| compound | space group | system | theory | work function [eV] |
|---|---|---|---|---|
| titanium phosphide (Ti$_3$P) | P4$_2$/n | (120)-oriented surface | DFT (r2SCAN) | 3.68 |